Calculated properties

Calculations on Sb on the Te site in Mo₂ReS₅Te [Cm] (site fraction 1/4) with rev-vdW-DF2 yield an average DOS within approximately ±0.4 eV of the Fermi level of 0.287 states/eV per atom. With r2SCAN, we obtain for Au on the Cu site in Ti₄Rh₅Cu [P4/mmm] (site fraction 1/4) an average DOS within approximately ±0.4 eV of the Fermi level of 0.802 states/eV per atom. With WC, we obtain for a neutral Ni vacancy in Ni₃Zn₄ [P6₃/m] (supercell of 28 atoms) an average DOS within approximately ±0.4 eV of the Fermi level of 0.551 states/eV per atom. Calculations on Ta on the Ti site (12-fold site) in Ti₅Co₂ [P1̄] (site fraction 1/20) with HSE06 yield an average DOS within approximately ±0.4 eV of the Fermi level of 0.394 states/eV per atom. With PBEsol, we obtain for P on the C site in rock-salt thorium(IV) carbide (site fraction 1/16) an average DOS within approximately ±0.4 eV of the Fermi level of 0.522 states/eV per atom. With r2SCAN, we obtain for O substituting for N in InGaNSb [Pmn21] (1 in 8) an average DOS within approximately ±0.4 eV of the Fermi level of 0.195 states/eV per atom. With PBEsol, we obtain for Ag substituting for Bi (site 2 of 2) in rhombohedral BaBiO3 [R-3] (1 in 6) an average DOS within approximately ±0.4 eV of the Fermi level of 0.175 states/eV per atom. Calculations on Mo on the Rh site in La₂IrRhP₂O₂ [P4̄m2] (site fraction 1/4) with r2SCAN yield an average DOS within approximately ±0.4 eV of the Fermi level of 0.249 states/eV per atom. Calculations on Y on the Sc site in Sc₂ZnAl [P4/mmm] (12.5% Y doping) with OFR2 yield an average DOS within approximately ±0.4 eV of the Fermi level of 0.610 states/eV per atom. With WC, we obtain for Zr on the Nb site in Sr₂NbO₄ [I4/mmm] (site fraction 1/5) an average DOS within approximately ±0.4 eV of the Fermi level of 0.300 states/eV per atom. Calculations on neutral Se on the Sc site (next to 4 As and 2 Se) in Sc₂AsSe [P4/mmm] (supercell of 32 atoms) with r2SCAN+SOC yield an average DOS within approximately ±0.4 eV of the Fermi level of 0.422 states/eV per atom. With r2SCAN, we obtain for neutral Pt on the Ni site (site 1 of 2) in CoPtNi₆ [P6̄m2] (supercell of 24 atoms) an average DOS within approximately ±0.4 eV of the Fermi level of 1.224 states/eV per atom, a spin polarization near the Fermi level of -74.38 %, a cell spin magnetic moment of 20.11 μB and a maximum site-projected spin moment of 2.108 μB.